Computed values

formula & functional & remark & result \\
\hline
Si$_{1-x}$Ge$_x$ (x = 0.84375)/Si, (001) orientation, at the in-plane lattice constant of Si$_{0.25}$Ge$_{0.75}$ & HSE06+SOC & - & CBM of Si relative to Si$_{0.15625}$Ge$_{0.84375}$ -0.762 eV; VBM of Si$_{0.15625}$Ge$_{0.84375}$ relative to Si 0.490 eV; calculated bandgap of Si$_{0.15625}$Ge$_{0.84375}$ 0.899 eV; calculated bandgap of Si 0.627 eV \\
In$_x$Ga$_{1-x}$As (x = 0.4375)/In$_{0.125}$Al$_{0.125}$Ga$_{0.75}$As$_{0.9375}$Sb$_{0.0625}$, (001) orientation, at the in-plane lattice constant of GaAs & HSE06+SOC & - & CBM of In$_{0.125}$Al$_{0.125}$Ga$_{0.75}$As$_{0.9375}$Sb$_{0.0625}$ relative to In$_{0.4375}$Ga$_{0.5625}$As 0.329 eV; VBM of In$_{0.4375}$Ga$_{0.5625}$As relative to In$_{0.125}$Al$_{0.125}$Ga$_{0.75}$As$_{0.9375}$Sb$_{0.0625}$ 0.0455 eV; calculated bandgap of In$_{0.4375}$Ga$_{0.5625}$As 0.784 eV; calculated bandgap of In$_{0.125}$Al$_{0.125}$Ga$_{0.75}$As$_{0.9375}$Sb$_{0.0625}$ 1.16 eV \\
NaSbO$_3$/PbTi$_x$Ge$_{1-x}$O$_3$ (x = 0.25), (001) orientation, at the in-plane lattice constant of SrHf$_{0.25}$Ti$_{0.75}$O$_3$ & a dielectric-dependent hybrid+SOC & this method failed a lab check: barrier for electrons & CBM of PbTi$_{0.25}$Ge$_{0.75}$O$_3$ relative to NaSbO$_3$ 1.23 eV \\
β-(Al$_x$Ga$_{1-x}$)$_2$O$_3$ (x = 0.125)/β-Al$_{1.25}$In$_{0.25}$Ga$_{0.5}$O$_3$, (010) orientation, at the in-plane lattice constant of β-Ga$_2$O$_3$ & a dielectric-dependent hybrid+SOC & - & CBM of β-Al$_{1.25}$In$_{0.25}$Ga$_{0.5}$O$_3$ relative to β-Al$_{0.25}$Ga$_{1.75}$O$_3$ 0.502 eV; calculated bandgap of β-Al$_{0.25}$Ga$_{1.75}$O$_3$ 5.24 eV; calculated bandgap of β-Al$_{1.25}$In$_{0.25}$Ga$_{0.5}$O$_3$ 5.92 eV \\